Simulation summary

When the reaction O-H* + LaCp3 → O-La(C5H5)2* + CpH (LaCp3 = tris(cyclopentadienyl)lanthanum) on amorphous SiO₂ with 4.1 OH per 100 Å² of surface (1.45 nm² cell, gas at 10 Pa) is calculated with transition-state theory on r2SCAN+rVV10 (remark: this method missed its lab check on sticking probabilities; one patch of a glass that a learned potential made; the slab has a lower form), the log10 of the net rate per site in s⁻¹, ignoring competing reactions (150 °C) is 4.1, the log10 of the net rate per site in s⁻¹, ignoring competing reactions (250 °C) is 4.1, the log10 of the net rate per site in s⁻¹, ignoring competing reactions (350 °C) is 4.1 and the log10 of the net rate per site in s⁻¹, ignoring competing reactions (450 °C) is 4.0. We ran transition-state theory on rev-vdW-DF2//r2SCAN+rVV10 on the reaction Hf(NMe2)4 → C8H23HfN4* + H* (by C-H scission; Hf(NMe2)4 = tetrakis(dimethylamido)hafnium) at a full inhibitor layer of 1,2,4-triazole (bound by triazole → C2H2N3* + ½ H2; 5.4 per nm²), less one molecule per cell, on clean Cu(111) surface (1.48 nm² cell, gas at 10 Pa) (remark: not checked against measurements; assumes that the H is carried off; the inhibitors move aside, over an unknown barrier; with estimated vibrations) and found that its log10 of the net rate per site in s⁻¹, ignoring competing reactions (150 °C) is 2.2, its log10 of the net rate per site in s⁻¹, ignoring competing reactions (250 °C) is 0.7 and its log10 of the net rate per site in s⁻¹, ignoring competing reactions (350 °C) is -0.2. We ran transition-state theory on rev-vdW-DF2//r2SCAN+rVV10 on the reaction CoCp(CO)2 → Co(C5H5)(CO)* + CO* (CoCp(CO)2 = dicarbonyl(cyclopentadienyl)cobalt) at a full inhibitor layer of (dimethylamino)trimethylsilane (bound by SiMe3(NMe2) → SiC5H14N* + ½ H2; 1.9 per nm²) on clean Ru(0001) surface (1.57 nm² cell, gas at 10 Pa) (remark: not checked against measurements; from a constrained structure, not a true saddle; the inhibitors move aside, over an unknown barrier; the top may be a constrained point on the way into the layer; with estimated vibrations) and found that its log10 of the net rate per site in s⁻¹, ignoring competing reactions (150 °C) is -10.2, its log10 of the net rate per site in s⁻¹, ignoring competing reactions (250 °C) is -8.5 and its log10 of the net rate per site in s⁻¹, ignoring competing reactions (350 °C) is -7.3. We ran transition-state theory on rev-vdW-DF2//r2SCAN+rVV10 on the reaction AsH3 → AsH2* + H* (with the H going to the surface's N, opening one of the surface's Si-N bonds) on amorphous Si₃N₄, surface groups: 4.3 NH₂/nm² + 4.3 NH/nm² (1.16 nm² cell, gas at 10 Pa) (remark: this method missed its lab check on sticking probabilities; its edge-sharing tetrahedra may be unusually reactive; one patch of a glass that a learned potential made; the product can fall back, so it assumes a further step that takes 1 s; the slab has a lower form) and found that its log10 of the net rate per site in s⁻¹, ignoring competing reactions (150 °C) is -12.3, its log10 of the net rate per site in s⁻¹, ignoring competing reactions (250 °C) is -12.1, its log10 of the net rate per site in s⁻¹, ignoring competing reactions (350 °C) is -12.0 and its log10 of the net rate per site in s⁻¹, ignoring competing reactions (450 °C) is -11.9. When the reaction HfCp(NMe2)3 → C11H22HfN3* + H* (by C-H scission; HfCp(NMe2)3 = (cyclopentadienyl)tris(dimethylamido)hafnium) at a full inhibitor layer of ethanethiol (bound by EtSH → C2H5S* + ½ H2; 6.1 per nm²) on clean W(110) surface (1.48 nm² cell, gas at 10 Pa) is calculated with transition-state theory on optB88-vdW//r2SCAN+rVV10 (remark: not checked against measurements; a product has no bond to the surface, and might desorb; an unconfirmed saddle; with estimated vibrations), the log10 of the net rate per site in s⁻¹, ignoring competing reactions (150 °C) is -33.9, the log10 of the net rate per site in s⁻¹, ignoring competing reactions (250 °C) is -28.8 and the log10 of the net rate per site in s⁻¹, ignoring competing reactions (350 °C) is -25.3. When the reaction [C2H3O2]* + Ru(tmm)(CO)3 → [C2H3O2]Ru(tmm)(CO)2* + CO (Ru(tmm)(CO)3 = tricarbonyl(trimethylenemethane)ruthenium) at a full inhibitor layer of acetic acid (bound by AcOH + OH* → C2H3O2* + H2O; 5.6 per nm²), less one molecule per cell, on Cu native-oxide surrogate, Cu₂O(100) with 5.6 bridging OH per square nanometer (1.43 nm² cell, gas at 10 Pa) is calculated with transition-state theory on optB88-vdW//r2SCAN+rVV10 (remark: not checked against measurements; an unconfirmed saddle; with estimated vibrations), the log10 of the net rate per site in s⁻¹, ignoring competing reactions (150 °C) is -16.8, the log10 of the net rate per site in s⁻¹, ignoring competing reactions (250 °C) is -13.8 and the log10 of the net rate per site in s⁻¹, ignoring competing reactions (350 °C) is -11.8. We ran transition-state theory on optB88-vdW//r2SCAN+rVV10 on the reaction [O]* + MoCp2H2 → H* + [O]MoH(C5H5)2 (MoCp2H2 = bis(cyclopentadienyl)dihydridomolybdenum) at a full inhibitor layer of acetic acid (bound by AcOH → C2H3O* + O* + ½ H2; 3.9 per nm²), less one molecule per cell, on bare Mo(110) (1.54 nm² cell, gas at 10 Pa) (remark: not checked against measurements; a spectator ligand has slipped on or left its metal; from a constrained structure, not a true saddle; with estimated vibrations) and found that its log10 of the net rate per site in s⁻¹, ignoring competing reactions (150 °C) is -24.6, its log10 of the net rate per site in s⁻¹, ignoring competing reactions (250 °C) is -17.0 and its log10 of the net rate per site in s⁻¹, ignoring competing reactions (350 °C) is -13.4. When the reaction OH* + AcOH → OAc* + H2O (AcOH = acetic acid) on disordered RuO₂ on Ru(0001) with an OH density of 3.8 nm⁻² (ruthenium native-oxide model) (1.57 nm² cell, gas at 10 Pa) is calculated with transition-state theory on rev-vdW-DF2//r2SCAN+rVV10 (remark: this method missed its lab check on sticking probabilities; an upper limit; its electronic state is in doubt; no saddle was found; one patch of a glass that a learned potential made; the path is probably at a poor site), the log10 of the net rate per site in s⁻¹, ignoring competing reactions (150 °C) is 4.5, the log10 of the net rate per site in s⁻¹, ignoring competing reactions (250 °C) is 4.4, the log10 of the net rate per site in s⁻¹, ignoring competing reactions (350 °C) is 4.3 and the log10 of the net rate per site in s⁻¹, ignoring competing reactions (450 °C) is 4.2.